At the LAK on r2SCAN geometries level, an O atom (bonded to 2 In and 2 Ga; 3.25 Å from the defect) at an O vacancy (charge +2; the missing O was bonded to 1 In, 1 Ga and 1 Zn; nearest metals In at 2.8 Å, Zn at 2.9 Å, Ga at 3.1 Å, In at 3.3 Å and Ga at 3.5 Å) in amorphous InGaZnO_x (In/Ga/Zn molar ratio 2/3/1) (remark: such values missed their lab check; a learned potential made the glass; includes a lasting rearrangement of the glass) shows a NQCC C_Q for ¹⁷O of -3.74 MHz. At the CCSD(T)//ωB97X-D3(BJ) level, the gas-phase dissociative ionization e⁻ + SiH2(NEt2) → SiH(NEt2) + H⁺ + 2 e⁻ (remark: not checked against measurements) shows a minimum energy thermochemically required for the reaction at 0 K of 15.69 eV. According to B3LYP-D4/C-PCM, the first intermediate of Ga–P bond scission in GaCl2(H2O)-PH2 (GaP cluster model) by HBr in water (3 further explicit waters, etchant at 1 mol/L, its parts already together, a path on which the metal first binds the new group; at this point: with the bond whole and no new group other than water on the metal) has a Ga–P_LG distance (LG: leaving group) of 2.389 Å. According to r2SCAN+rVV10, Al in place of Hf at the 180° domain wall on (010) in polar orthorhombic (Pca21) Hf0.5Zr0.5O2 (with the tetragonal pattern kept and the polar layers in register, cations ordered in planes that alternate along c, at +1% biaxial strain across the polar axis, charge -1, defect at (0, 0, 0) of the non-polar parent's cell, one defect per 53 Å² of wall, wall moving with oxygen staying in its cation tetrahedron) (remark: not checked against measurements) has a ΔE‡ for motion of the undefected domain wall, same area of wall of 0.187 eV. At the PBE0-D3(BJ) on r2SCAN+rVV10 geometries level, the reaction Si-O + H2O → Si-OH + H-O of one molecule with one Si-O bond in non-crystalline Na2Si2O5 (for cleavage of an individual 1.57 Å Si–O bond chosen for a low-lying transition state, target Si bearing 4 O, departing O shared by 1 Si and 3 Na at 92°, 100° and 147° to that bond) (remark: barely checked against measurements; a learned potential made the glass; other bonds change too; probably about 0.2 eV too low, to judge by coupled cluster on molecules; the search is unsure in glasses with a metal; the attacked bond doesn't fully break) shows a transition-state energy relative to the gas-phase molecule and pristine glass of 0.08 eV. According to transition-state theory on r2SCAN+rVV10, the reaction Si-H* + MoCl5 → Si-Cl* + MoHCl4 on α-cristobalite SiO2(101) with 4.9 Si-H per nm² (1.63 nm² cell, gas at 10 Pa) (remark: this method missed its lab check on sticking probabilities) has a common logarithm of the net per-site reaction rate in s⁻¹ at 150 °C, competition from other reactions ignored of -5.8, a common logarithm of the net per-site reaction rate in s⁻¹ at 250 °C, competition from other reactions ignored of -4.9, a common logarithm of the net per-site reaction rate in s⁻¹ at 350 °C, competition from other reactions ignored of -4.2 and a common logarithm of the net per-site reaction rate in s⁻¹ at 450 °C, competition from other reactions ignored of -3.7. At the HSE06 on r2SCAN geometries level, a Zn atom (neighbours O at 1.96, 1.96, 2.02 and 2.11 Å; nearest metal Ga at 2.88 Å; 4.61 Å from the defect) at an O vacancy (charge +1; the missing O was bonded to 2 Ga and 1 Zn; nearest metals Ga at 1.5 Å, Zn at 2.3 Å, Ga at 2.4 Å, Ga at 3.0 Å and Zn at 3.5 Å) in amorphous Ga-Zn-O with Ga:Zn = 5:1 (remark: not checked against measurements; a learned potential made the glass; the isotropic part lacks core polarization; this form is never the stable one in HSE06) shows an a_iso(⁶⁷Zn) of 6.7 MHz, a smallest-magnitude principal value of the ⁶⁷Zn hyperfine tensor of 5.9 MHz, a zinc-67 principal hyperfine parameter A of intermediate magnitude of 6.4 MHz and a largest-magnitude ⁶⁷Zn A-tensor principal component of 7.8 MHz. According to r2SCAN+rVV10, one Nb atom on free-standing monolayer 1H-MoS2 with two neighbouring empty S columns (at the transition state for passing through) has an E_def of the sheet of 2.20 eV. At the PBEsol (partly with r2SCAN force constants) + T-matrix and Boltzmann transport level, an In substitutional on Si in 4H-CSi (4H polytype, Si(h) site, q = -1, no phonon-carrier scattering, directionally averaged) (remark: the same calculation in r2SCAN missed its lab check on dopants that give free carriers; the defect's scattering is probably a little low; from a small supercell, whose images affect the defect strongly) shows a lattice contribution to the thermal conductivity at 300 K with 1 × 10¹⁷ defects per cm³ of 419 W/(m K), a phonon thermal conductivity at 300 K and a defect density of 1 × 10¹⁸ cm⁻³ of 382 W/(m K), a lattice thermal conductivity at 300 K for a defect concentration of 1 × 10¹⁹ cm⁻³ of 292 W/(m K) and a k_ph (300 K, defect conc. 1e20 cm⁻³) of 157 W/(m K). According to PBEsol + SOC + Landauer transport, zinc impurity at the Σ5 (210)[001] symmetric tilt boundary in fcc iridium (substituted for Ir, areal solute concentration 3.03 atoms/nm²) (remark: the same calculation in r2SCAN missed its lab check on pure metals' clean boundaries; may not be converged) has a solute-induced increase in specific grain boundary resistance of 0.28 fΩ m², a specific resistance (resistance × area) of 0.776 fΩ m², a 1 − T̄ (T̄ = mean electron transmission probability) of 60.3 % and a Landauer–Büttiker conductance per unit area of 0.7770 ×10¹⁵ S/m². According to rev-vdW-DF2, Si2H6(a) → SiH3SiH2(a) + H(a) on the Si-terminated (10-12) face of TaSi2 (remark: this method missed its lab check; an adsorbate has partly split; it probably has a faster way to split; the saddle is mainly another motion than the bond's breaking; further bonds break past the saddle) has an activation energy from the adsorbed reactant of 0.17 eV. At the r2SCAN+rVV10 level, TiCl4 adsorbed on a full inhibitor layer of acetylacetone (enol) (bound by Hacac + NH2* → C5H7O2* + NH3; 3.4 per nm²) on amorphous Si3N4, surface groups: 4.3 NH2/nm² + 4.3 NH/nm² (1.16 nm² surface unit cell) (remark: one patch of a glass that a learned potential made; the slab has a lower form) shows a shortest distance from the molecule's Ti to an inhibitor's O of 2.03 Å, a z-position of the precursor Ti relative to the top heavy atom of the undisturbed layer of 1.3 Å and a net Bader charge of the adsorbed molecule of -0.14 e. At the scalar-relativistic r2SCAN level, an isolated system of one neutral magnesium atom and one neutral lanthanum atom (lowest of the calculated electronic states) shows a HOMO eigenvalue at an interatomic distance of 2 Å of -2.92 eV, a HOMO eigenvalue at an interatomic distance of 2.2 Å of -2.63 eV, a HOMO eigenvalue at an interatomic distance of 2.4 Å of -3.01 eV, a HOMO eigenvalue at an interatomic distance of 2.6 Å of -3.06 eV and a HOMO eigenvalue at an interatomic distance of 2.8 Å of -3.14 eV. According to DLPNO-CCSD(T)/CBS//B3LYP-D4 plus ωB97M-V/SMD solvation with no outer waters, the ligand-exchange equilibrium [Zn(C2H8N2)(H2O)4]²⁺ + C2H8N2 ⇌ [Zn(C2H8N2)2(H2O)2]²⁺ + 2 H2O in water (ligand, in any protonation state: ethylenediamine) (remark: the same calculation in ωB97M-V/SMD missed its lab check; the method's mean absolute error on like measurements is 9.5 log units) has a common logarithm of the equilibrium binding constant at 25 °C of 10.4. According to ωB97M(2)//PBE0-D3(BJ), the gas-phase reaction BiH2(tBu) → BiH2 + tBu (remark: not checked against measurements) has a bond strength as the dissociation enthalpy at T = 298 K of 182.2 kJ mol⁻¹. According to PBE0-D3(BJ)//ωB97X-D3(BJ), gaseous RhOBr2 (name: dibromooxorhodium) has an electronic spin-state splitting E_quartet − E_doublet of 0.54 eV. According to PBEsol on r2SCAN geometries, Cu dissolved in MoP in P-6m2, No. 187 (Δμ_i ≤ 0 and vacancy E_f ≥ 0 as the only bounds on the rich limits, no limits from other compounds) (remark: not checked against measurements) has an activation energy for interstitial diffusion at equilibrium under Mo-rich conditions, referenced to the most stable site of 4.15 eV and an activation energy for interstitial diffusion at equilibrium under P-rich conditions, referenced to the most stable site of 4.35 eV. At the PBEsol on rescaled r2SCAN geometries (VASP) level, Sn on As's site at the intrinsic stacking fault on (111) in InAs in F-43m (charge -1) (remark: not checked against measurements; uncertain by about 0.005 eV from the potential step across the fault) shows a dopant segregation energy at the site closest to the fault plane, taken from the side of the polar fault with the lower dopant energy, negative values meaning segregation is favored of 0.019 eV and a minimum segregation energy over sites near the planar fault, for the side of the polar fault on which the defect has the lower energy, negative if bound to the fault of 0.008 eV. At the transition-state theory on rev-vdW-DF2//r2SCAN+rVV10 level, the reaction [C5H4N]* + Mo(PhEt)2 → [C5H4N]Mo(PhEt)* + PhEt (Mo(PhEt)2 = bis(ethylbenzene)molybdenum) at a full inhibitor layer of pyridine (bound by pyridine → C5H4N* + ½ H2; 4.5 per nm²), less one molecule per cell, on bare TiN(100) (1.78 nm² cell, gas at 10 Pa) (remark: not checked against measurements; from a constrained structure, not a true saddle; with estimated vibrations) shows a log10 of the first-order rate constant for reaction of the adsorbed species, in s⁻¹, at 250 °C of -11.4. According to r2SCAN meta-GGA, a Ga atom (bonded to 5 O; 3.34 Å from the defect) at an O vacancy holding one H (charge +1; as H on metal; the missing O was bonded to 1 In and 2 Ga; nearest metals Ga at 1.9 Å, In at 2.5 Å, Ga at 2.9 Å, Ga at 2.9 Å and Ga at 3.3 Å) in amorphous InGaZnO_x (In/Ga/Zn molar ratio 1/4/1) (remark: such values missed their lab check; a learned potential made the glass) has a ⁷¹Ga C_Q of -22.9 MHz and an EFG asymmetry parameter η of 0.24. According to LAK on r2SCAN geometries, an O atom (bonded to 4 In; 3.02 Å from the defect) at an O vacancy holding one H (charge -1; as H on metal; the missing O was bonded to 1 In and 3 Zn; nearest metals In at 1.9 Å, Zn at 1.9 Å, Zn at 2.3 Å, Zn at 2.4 Å and Zn at 3.6 Å) in amorphous In-Zn oxide (In:Zn = 1:2) (remark: such values missed their lab check; a learned potential made the glass; it may ionize in a larger cell; metals trap two of the electrons, and in HSE06 such forms are almost never as stable as charge +1) has a NQCC C_Q for ¹⁷O of 1.69 MHz. According to r2SCAN meta-GGA, a Si dangling bond (backed by three Si, a centre of the Pb family) near the interface of SiO2 on Si0.75Ge0.25(110) strained to the silicon lattice (0.8 Å deep in Si0.75Ge0.25, measured from interface 2) (remark: one site in one model; shallow levels aren't counted) has a sole stable charge state within the Si0.75Ge0.25 band gap of 0.00 e. According to RPBE on r2SCAN geometries, Cu on Ni's site in NiSi in Pnma (remark: not checked against measurements) has a defect formation energy of dissolved Cu, chemical potentials fixed by bulk Cu and bulk Ni of 1.31 eV. According to rev-vdW-DF2 on r2SCAN+rVV10 geometries, one He atom in amorphous sp² network of BN (at one supercell's bottleneck, ringed by 9 B and 9 N atoms and centred 2.19 Å from the nearest atom of the empty host, with a closest He–N contact of 2.30 Å) (remark: not checked against measurements; the glass is a bond-switching model) has a permeation energy barrier ΔE_perm (top of the easiest pathway through the glass, with the free gas as zero) of 0.35 eV and an E_a for diffusion (highest transition state on the easiest route through the glass vs. the most stable site) of 0.38 eV. At the r2SCAN meta-GGA level, Ga-doped polar orthorhombic ZrO2 (Pca2₁) with Ga on 6.25% of cation sites and charge-compensating vacancies on 1.56% of O sites (zero external stress, random alloy modelled by one Zr30Ga2O63 SQS) (remark: not checked against measurements) shows a bulk modulus (Voigt–Reuss–Hill average) of 191 GPa and a Hill shear modulus, G_H of 86 GPa. According to PBEsol ΔSCF on r2SCAN+rVV10 geometries, a C atom (in CH3; bonded to 3 H, and to 3 Mo of the surface) of the adsorbed product of the step AlMe3 → AlMe2* + Me* on bare Mo(110) surface (surface coverage 0.89 nm⁻²) (remark: not checked against measurements; the product may have lower forms) has a chemical shift of the carbon 1s binding energy relative to carbon bound to 3 H and Al in vapour-phase trimethylaluminium, after adding the work function that the surface has before adsorption of -0.45 eV. At the RPBE on r2SCAN geometries level, rhenium interstitial in amorphous Ta2N (seeded in the largest open-volume sites and relaxed, site-averaged) (remark: not checked against measurements; a learned potential made the glass) shows an insertion energy relative to bulk Re of 0.64 eV. At the ωB97M-V//PBE0-D3(BJ) level, the gas-phase reaction [ScH3]2 → 2 ScH3 (remark: not checked against measurements; unsure, as CCSD(T) disagrees) shows a dissociation enthalpy ΔH at 298 K of 236.7 kJ mol⁻¹, a reaction Gibbs energy, Δ_rG, at T = 298 K and p = 1 bar of 182 kJ mol⁻¹, a reaction Gibbs energy, Δ_rG, at T = 500 K and p = 1 bar of 145 kJ mol⁻¹ and a reaction Gibbs energy, Δ_rG, at T = 700 K and p = 1 bar of 108 kJ mol⁻¹. At the r2SCAN meta-GGA level, heavily doped Ge (Fd-3m) with In substituting for 0.463% of the host atoms (2.0×10²⁰ cm⁻³) (regularly spaced neutral dopants, constrained to the pristine r2SCAN cell, no SO coupling, CBM assigned to the L point) (remark: not checked against measurements) shows a dopant-induced shift of the lowest CBM sublevel of 0.011 eV, a CB-edge spectral weight in the lowest split level of 75 %, an energy shift on doping of the second-lowest component of the split conduction band minimum of 0.055 eV and a spectral weight (split conduction band edge, 2nd-lowest level) of 24 %. At the r2SCAN+rVV10 level, tetrakis(tert-butoxo)hafnium adsorbed on a full inhibitor layer of pyridine (bound by pyridine → C5H4N* + ½ H2; 4.7 per nm²), less one molecule per cell, on bare Cu(111) (1.48 nm² cell) (remark: not checked against measurements) shows a molecular adsorption energy (negative if bound) of -0.97 eV. According to r2SCAN on PBEsol geometries, randomly distributed substitutional Al on Ti sites in Al3Ti in I4/mmm, No. 139 (D0₂₂ structure, 6.2 defects per 100 lattice sites, i.e. 25% of the Ti sublattice) has an approximate relative contribution of titanium to the PDOS at E_F of 78 % and an approximate relative contribution of aluminum to the PDOS at E_F of 22 %. At the r2SCAN + Landauer transport level, the Σ29 (520)[001] symmetric tilt grain boundary in fcc Au (remark: this method missed its lab check) shows a specific resistance (resistance × area) of 0.256 fΩ m², a 1 − T̄ (T̄ = mean electron transmission probability) of 18.6 % and a Landauer–Büttiker conductance per unit area of 0.7261 ×10¹⁵ S/m².